When Ru3AlSi2 (space group No. 51) is calculated with anisotropic Eliashberg theory in r2SCAN, the anisotropic Eliashberg Tc (r2SCAN) is 0.0 K.
When FeSi-type RuSi (space group P213) is calculated with r2SCAN meta-GGA, the aa component of the lattice thermal conductivity tensor at room temperature (BTE with r2SCAN force constants) is 16.02 W/m-K, the r2SCAN lattice thermal conductivity κL in the b direction at room temperature from the phonon Boltzmann equation is 16.02 W/m-K, the c-axis phonon thermal conductivity κph at room temperature (Boltzmann transport equation, r²SCAN meta-GGA) is 16.02 W/m-K, the Λ50 at room temperature (phonon BTE, r2SCAN) is 71.4 nm, the average LTC at room temperature excluding isotope scattering, from r2SCAN Boltzmann transport calculations is 16.69 W/m-K and the four-phonon scattering fraction for heat-carrying modes at room temperature from the Boltzmann transport equation with r2SCAN is 3.6 %.
When Ti5O2 (space group No. 12) is calculated with r2SCAN meta-GGA, the density ρ is 4.98 g/cm³, the energy above the lowest-energy combination of other phases is 17 meV/atom, the E_coh is 5.87 eV atom⁻¹ and the Fermi-level density of states is 0.48 per eV per atom.
We ran r2SCAN meta-GGA on MgBe2 (space group No. 191) and found that its root mean square Fermi velocity is 9.54 10⁵ m/s.
When ScMoO2 (space group No. 15) is calculated with Boltzmann equation in r2SCAN+U (remark: without scattering by spins), the ratio of κph along the most conductive direction to that along the least conductive (300 K, Boltzmann equation, r²SCAN+U) is 1.38, the lowest directional κL at room temperature (r2SCAN+U, phonon BTE) is 20.27 W/m-K and the r2SCAN+U direction-averaged lattice thermal conductivity κL at room temperature is 23.16 W/m-K.
We ran a thermal average over PBEsol's bands (fitted to HSE06's, with spin-orbit coupling) on cobalt arsenic sulfide (space group No. 198) and found that its electron conductivity effective mass (HSE06) is 2.564 m_0 and its hole transport effective mass m*σ from HSE06 bands is 0.404 m_0.
We ran HSE06 hybrid DFT on AgHg2AlS4 (space group I-42m) and found that its calculated band gap is 1.57 eV.
When NaSrVF6 (space group No. 19) is calculated with r2SCAN+U (remark: without LO-TO splitting), the maximum zone-center phonon frequency (no LO-TO splitting) is 568 cm-1.
When AgAlSnSe4 (space group No. 82) is calculated with Boltzmann equation in r2SCAN+rVV10, the r2SCAN BTE coherent share of κ_lat at room temperature is 3.18 %, the ratio of maximum to minimum directional lattice thermal conductivity at room temperature from the Boltzmann transport equation with the r2SCAN functional is 1.08, the minimum over directions of the lattice thermal conductivity κl at room temperature from r2SCAN Boltzmann transport is 1.94 W/m-K, the mean fractional phonon linewidth at room temperature from r²SCAN Boltzmann transport calculations is 2.18 % and the mean phonon thermal conductivity κph at room temperature calculated using r2SCAN with van der Waals corrections is 2 W/m-K.
When Ba8In8O19 (space group No. 8) is calculated with r2SCAN meta-GGA, the density ρ is 6.34 g/cm³, the energy above the lowest-energy combination of other phases is 15 meV/atom and the E_coh is 4.84 eV atom⁻¹.
When TcIr (space group No. 187) is calculated with r2SCAN meta-GGA, the calculated band gap is 0.00 eV.
We ran r2SCAN+rVV10, Reuss's bound at 300 K on Sr5Sn2As6 (space group No. 55) and found that its r2SCAN Reuss-averaged bulk modulus at room temperature is 42.8 GPa.
When MgIr3 (space group No. 194) is calculated with r2SCAN meta-GGA, the density ρ is 17.20 g/cm³, the energy above the lowest-energy combination of other phases is 206 meV/atom, the E_coh is 5.84 eV atom⁻¹ and the Fermi-level density of states is 1.40 per eV per atom.
We ran r2SCAN meta-GGA on double perovskite La2MgSnO6 and found that its heat of formation is -3.08 eV atom⁻¹.
When ZrCd (space group No. 129) is calculated with r2SCAN meta-GGA, the volume is 21.8 Å^3/atom.
When a (21-31)-oriented SmMo6S8 surface (space group No. 148) is calculated with r2SCAN meta-GGA (remark: perhaps lowered by a distortion), the surface formation energy is 0.72 J/m^2.